DFT results

cubic titanium nitride (100) covered by cubic calcium fluoride (110); r2SCAN+rVV10 (remark: an idealized interface; this method failed its lab check); reciprocal of the frozen-ion interface capacitance per unit area 3.6 m²/F; interface contribution to EOT (frozen ions) 1.2 Å
orthorhombic silicon diselenide (100) covered by tetragonal platinum manganese (101); r2SCAN+rVV10 (remark: this method failed a lab check: work of separation); work per unit area to separate the interface into two free surfaces 1.23 J m⁻²
orthorhombic Y3TaO7(010) covered by tetragonal tin monoxide (001); r2SCAN+rVV10; work per unit area to separate the interface into two free surfaces 0.56 J m⁻²; minimum atom–atom distance between film and substrate 3.00 Å; interface dipole -0.02 eV
P-6m2 TaN(10-10) on Pm-3m CsPbBr3(100); r2SCAN+rVV10 (remark: this method failed a lab check: work of separation); work per unit area to separate the interface into two free surfaces 0.49 J m⁻²
indium phosphide (110) contacted by molybdenum disilicide; r2SCAN with HSE06 band edges (remark: this method failed a lab check: a barrier's change between two contacts on one III–V crystal; this method failed a lab check: a barrier's change between two nitrides or other such compounds on Si or Ge); n-SBH 0.35 eV; p-SBH 0.99 eV
silicon(001) contacted by YGa; r2SCAN with HSE06 band edges (remark: this method failed its lab check); n-SBH 0.18 eV; p-SBH 0.94 eV
Ge0.875Si0.125/germanium heterojunction on a (001) Ge substrate; HSE06 + spin-orbit coupling; conduction band lineup (Ge measured from Ge0.875Si0.125) -0.016 eV; valence band lineup (Ge0.875Si0.125 measured from Ge) -0.080 eV; computed Eg(Si0.125Ge0.875) 0.811 eV; computed Eg(Ge) 0.716 eV
Ta2Ni on AlGaN2(10-10); r²SCAN; interfacial energy γ 0.66 J m⁻²
cubic copper(110) covered by tetragonal magnesium fluoride (100); r2SCAN+rVV10 (remark: this method missed its lab check); clamped-ion relative permittivity of the film in the thickness direction 1.96
I4/mmm NbPd3(001) on F-43m GaAs(110); r2SCAN+rVV10 (remark: this method failed a lab check: work of separation); work per unit area to separate the interface into two free surfaces 2.52 J m⁻²
cubic Cu3VS4(110) covered by orthorhombic platinum digermanide (110); r2SCAN+rVV10; minimum atom–atom distance between film and substrate 2.42 Å; interface dipole 0.44 eV
1L hafnium disulfide/cadmium(10-10); r2SCAN+rVV10; vacuum level with the sheet relative to that without it 0.902 eV